Calculated properties

Compound  Space group  System  Functional  Computed Eg [eV]
BiSbTe3  -  2D slab, double layer, interlayer rotation 180°, Te at the Sb top site  PBE  0.53
orthorhombic RuMo2TiCN  Pmm2, no. 25  2:2 superlattice  PBEsol  0.00